Bi11Sc12SbO36 (P1, no. 1) by r2SCAN -> theoretical band gap 3.04 eV